DFT results

According to DD-PBE0 on HSE06 geometries, a complex of Hf-site Ti and Hf-site Ba in baddeleyite-type hafnium dioxide (q = -3, S = 1/2, approximately C1 symmetry) has a net unpaired spin on all barium atoms combined of 0.00 electrons, a net unpaired spin on all hafnium atoms combined of 0.02 electrons, a net unpaired spin on all oxygen atoms combined of 0.08 electrons and a net unpaired spin on all titanium atoms combined of 0.90 electrons.